When orthorhombic TaCo6Al5(010) (space group Cmmm) (12.2 Å slab) is calculated with PBEsol, the average nearest-neighbor distance is 2.433 Å, the film thickness (nucleus to nucleus) is 10.38 Å and the shortest interatomic distance d_min is 2.385 Å.
When Br substituting for Se (6-fold site) in Sb10Se3 (space group R-3m) (1 in 12) is calculated with rVV10, the substitution energy is -0.13 eV.
We ran r²SCAN on monoclinic RhNbO4(010) (space group P2/c) (17.1 Å slab) and found that its IP is 6.75 eV.
When a neutral Zn vacancy (site 1 of 3) in Mg2CdZn3S6 (space group Cm) (48-atom cell) is calculated with r2SCAN+D4 (remark: doubtful: the moment doesn't fit the electron count, so bands are partly filled on this k-mesh), the cell spin magnetic moment is 1.747 μB and the highest spin moment of any atom is 0.264 μB.
When magnesium replacing gold (MgAu) in A15 Ta3Au (substituted fraction x = 1/8) is calculated with r²SCAN, the density of states within about 0.4 eV of the Fermi energy is 0.983 states/eV per atom.
When a (010)-cut slab of Ca2PbSnO6 (film thickness ~12 Å, plane indexed on the ordered lattice) is calculated with HSE12, the computed minimum vertical band gap is 2.653 eV.
When c-Si(311) (H-terminated 16.4 Å slab) is calculated with r²SCAN, the IP is 4.92 eV.
We ran PBEsol on orthorhombic AuAgCu2 (space group Pmmm) and found that its density of states within about 0.4 eV of the Fermi energy is 0.275 states/eV per atom.
We ran N12 on tetragonal Ti6RuFe (space group I4/mmm) and found that its density of states within about 0.2 eV of the Fermi energy is 1.239 states/eV per atom.
We ran r2SCAN+D3(BJ) on tetragonal PdIn2(100) (space group I4/mcm) (9.8 Å slab) and found that its specific surface energy is 1.09 J m-2.
We ran PBEsol on a (11-20) film of PtAu3 (about 7 Å thick ({110} on the underlying cubic axes), with Ni for the outermost Au) and found that its average nearest-neighbor distance is 2.508 Å, its vertical height h between the lowest and highest atoms is 5.050 Å and its shortest interatomic distance between a substituted site and the remainder of the film is 2.473 Å.
When germanium replacing carbon (GeC) in rock-salt TaC (substituted fraction x = 1/27) is calculated with HSE06, the substitution energy is 4.50 eV.
We ran HSE12 on tetragonal Zr5Ti4Ir4(110) (space group I4/m) (14.9 Å slab) and found that its work function φ is 3.43 eV.
We ran HSE06 on the (11-20) surface of Ga3AlN2P2 (space group R3m) (5.3 Å film) (remark: doubtful: it includes the strain energy of another functional's geometry) and found that its specific surface energy is 0.75 J m-2.
We ran MS1 on a neutral Ta-on-Hf antisite (next to 4 C and 2 N) in Hf2Ta2C3N (space group Pmmm) (32-atom cell, from the pure elements) (remark: doubtful: it includes the strain energy of another functional's geometry) and found that its formation enthalpy is 1.50 eV.
When manganese replacing indium (MnIn) in β-InSe (substituted fraction x = 1/16) is calculated with MACE-MPA-0+D3(BJ) (machine-learned potential), the substitution energy is 0.97 eV.
We ran HISS on monoclinic La2AlSi(100) (space group P21/m) (11.7 Å slab) and found that its computed energy gap is 0.00 eV.
When a sheet of AlB2N3 (space group P63/mcm) (2 layers) is calculated with N12, the IP is 5.12 eV.
When orthorhombic Ru2Co3NiAl6 (space group Pmmm) is calculated with r²SCAN, the lattice parameter a is 2.924 Å, the lattice parameter b is 5.769 Å and the unit-cell parameter c is 8.593 Å.
We ran BEEF-vdW on cubic Ta3Mn (space group Pm-3n) and found that its density of states within about 0.4 eV of the Fermi energy is 1.084 states/eV per atom.
When orthorhombic ordered Ta0.75Nb0.25Se2 (space group Imm2) is calculated with rev-vdW-DF2, the average volume per atom is 22.2 Å3/atom.
When tetragonal NiZrGeAs(100) (space group P4/nmm) (7.4 Å slab) is calculated with PBEsol, the work function φ is 4.45 eV.
When neutral antisite indium on the lanthanum sublattice (InLa) in tetragonal CaLa2InO (space group P4/mmm) (30-atom simulation cell) is calculated with LDA, the density of states within about 0.4 eV of the Fermi energy is 0.567 states/eV per atom.
When a neutral Na vacancy (site 2 of 2) in Na4AgI5 (space group R-3m) (30-atom cell, from the pure elements) is calculated with WC (remark: doubtful: it includes the strain energy of another functional's geometry), the formation enthalpy is 3.22 eV.